Simulation summary

Within PBEsol+DMFT, MnFe2Ni(11-20) [P-6m2] (3.7 Å thick) (remark: doubtful: the cells may differ in a second way, such as a distortion that only some of them made, so their differences needn't come from the stated change) is found to have a largest screened d-shell local moment in the paramagnetic phase of 3.759 μB and a largest instantaneous d-shell moment m_inst of 3.875 μB.
Fe2NiZnN [P4/mmm] was studied in PBEsol+DMFT, where its largest screened d-shell local moment in the paramagnetic phase equals 1.683 μB and its largest instantaneous d-shell moment m_inst equals 2.260 μB.